Computed values

harmonic transition-state theory on RPBE//rev-vdW-DF2 predicts that the reaction SiCl2F2* → SiCl2F* + F* on Si-terminated C54-TiSi2(111) (remark: DFT didn't follow the whole path) has a log10 of the site-normalized backward rate constant in s⁻¹ at unit coverages, 300 °C of 3.2 and a log10 of the reactive sticking coefficient at 300 °C of -14.4.
harmonic transition-state theory on r2SCAN+rVV10//rev-vdW-DF2 gives the loss of one I atom from adsorbed SiH2I2 to the Mo(321) surface, leaving SiH2I* and I* (remark: the same calculation in rev-vdW-DF2 missed its lab check on barriers; it probably has a faster way to split; no saddle, as the path falls straight to the products; a reactant or product has no intact minimum; further bonds break past the saddle) a log10 of the site-normalized backward rate constant in s⁻¹ at unit coverages, 300 °C of 12.9.
harmonic transition-state theory on optB88-vdW//rev-vdW-DF2 predicts that the bimolecular surface reaction of IrF6 and BH2 adsorbates to IrF5 and BH2F adsorbates on the (211) face of iridium (remark: the same calculation in rev-vdW-DF2 missed its lab check on barriers; a bond is so stretched that an adsorbate may be little more than its pieces; DFT didn't follow the whole path; further bonds break past the saddle) has a log10 of the site-normalized backward rate constant in s⁻¹ at unit coverages, 300 °C of -3.9.
harmonic transition-state theory on optB88-vdW//rev-vdW-DF2 predicts that SiI2CH2CHCH2* dissociation into CH2CHCH2* and SiI2* on the Ni/Si-terminated NiSi(111) surface (remark: the same calculation in rev-vdW-DF2 missed its lab check on barriers; the surface itself rearranges; a bond is so stretched that an adsorbate may be little more than its pieces; no saddle was found on the path) has a log10 of the site-normalized backward rate constant in s⁻¹ at unit coverages, 300 °C of -1.7.
harmonic transition-state theory on rev-vdW-DF2 gives SiO* + * → O* + Si* on Si-terminated tetragonal MoSi2(112), with * a surface site (remark: this method missed its lab check on barriers) a log10 of the site-normalized backward rate constant in s⁻¹ at unit coverages, 300 °C of 6.1 and a log10 of the reactive sticking coefficient at 300 °C of 0.0.
harmonic transition-state theory on optB88-vdW//rev-vdW-DF2 predicts that the reaction AlH2(Me-amd)* → AlH(Me-amd)* + H* on Rh(111) (Me-amd: N,N'-dimethylacetamidinate) (remark: the same calculation in rev-vdW-DF2 missed its lab check on barriers; the path may not begin at the reactant's pose; no saddle was found on the path) has a log10 of the site-normalized backward rate constant in s⁻¹ at unit coverages, 300 °C of 12.7 and a log10 of the reactive sticking coefficient at 300 °C of 0.0.
harmonic transition-state theory on optB88-vdW//rev-vdW-DF2 predicts that scission of AlH3Cl* into AlH3* and Cl* on γ-TiAl(110) terminated by Al (remark: the same calculation in rev-vdW-DF2 missed its lab check on barriers; the saddle has no imaginary mode on a rigid slab) has a log10 of the site-normalized backward rate constant in s⁻¹ at unit coverages, 300 °C of 10.5.
harmonic transition-state theory on RPBE//rev-vdW-DF2 predicts that Cl abstraction from SiCl3OC(CH3)(CHC(CH3)(O))* by the Ru/Si-terminated CsCl-type RuSi(110) surface to give SiCl2OC(CH3)(CHC(CH3)(O))* and Cl* has a log10 of the site-normalized backward rate constant in s⁻¹ at unit coverages, 300 °C of -5.2 and a log10 of the reactive sticking coefficient at 300 °C of -24.8.
harmonic transition-state theory on RPBE//rev-vdW-DF2 predicts that the surface reaction Mo(NH3)I4(ads) → Mo(NH2)(HI)I3(ads) on Mo/N-terminated β-Mo2N(001) (remark: the program warned about an electronic state; close to its periodic image, so may depend on the cell's size; only an estimate, as no saddle converged; a reactant or product has no intact minimum) has a log10 kr (s⁻¹) for the reverse reaction at 300 °C of -6.8.
harmonic transition-state theory on r2SCAN+rVV10//rev-vdW-DF2 gives surface decomposition of RuO4* to RuO3* + O* on the Al termination of RuAl(100) (remark: the same calculation in rev-vdW-DF2 missed its lab check on barriers; the barrier may be too low, as DFT didn't follow the whole path) a log10 of the site-normalized backward rate constant in s⁻¹ at unit coverages, 300 °C of 5.1 and a log10 of the reactive sticking coefficient at 300 °C of 0.0.
harmonic transition-state theory on RPBE//rev-vdW-DF2 gives O3* dissociation to O2* + O* on O/Ru(0001) with an initial coverage of 5.9 O atoms/nm² (1.02 nm² cell) (remark: no saddle, as the path falls straight to the products; may be too fast, as any rise to the separated fragments isn't counted; a reactant or product has no intact minimum) a log10 of the site-normalized backward rate constant in s⁻¹ at unit coverages, 300 °C of -6.2.
harmonic transition-state theory on r2SCAN+rVV10//rev-vdW-DF2 gives AlClI3(ads) → AlClI2(ads) + I(ads) on CoAl(110) with mixed Al/Co termination (remark: the same calculation in rev-vdW-DF2 missed its lab check on barriers; an adsorbate has partly split; the saddle is mainly another motion than the bond's breaking; the slab's lower magnetic state isn't used) a log10 of the site-normalized backward rate constant in s⁻¹ at unit coverages, 300 °C of -4.6.
harmonic transition-state theory on RPBE//rev-vdW-DF2 predicts that the reaction CHNH2* → CHNH* + H* on Si/Ti-terminated Ti5Si3(0001) (remark: its magnetic state may differ from rev-vdW-DF2's; the program warned about an electronic state) has a log10 of the site-normalized backward rate constant in s⁻¹ at unit coverages, 300 °C of -10.8.
harmonic transition-state theory on optB88-vdW//rev-vdW-DF2 gives the elementary step SiClI* → SiCl* + I* on the Ni-terminated (100) surface of δ-Ni2Si (axes b < a < c) (remark: the same calculation in rev-vdW-DF2 missed its lab check on barriers; the saddle has no imaginary mode on a rigid slab) a log10 of the site-normalized backward rate constant in s⁻¹ at unit coverages, 300 °C of 7.0.
harmonic transition-state theory on rev-vdW-DF2 gives the reaction SiH3OC(CH3)(CHC(CH3)(O))* → SiH2OC(CH3)(CHC(CH3)(O))* + H* on Si-terminated MnP-type RhSi(011) (axes b < a < c) (remark: this method missed its lab check on barriers; the saddle is mainly another motion than the bond's breaking) a log10 of the site-normalized backward rate constant in s⁻¹ at unit coverages, 300 °C of -0.5 and a log10 of the reactive sticking coefficient at 300 °C of 0.0.
harmonic transition-state theory on rev-vdW-DF2 gives surface decomposition of SiBrCl3* to SiBrCl2* + Cl* on the Si termination of Mo3Si(110) (remark: this method missed its lab check on barriers; DFT didn't follow the whole path) a log10 of the site-normalized backward rate constant in s⁻¹ at unit coverages, 300 °C of -0.6 and a log10 of the reactive sticking coefficient at 300 °C of -1.5.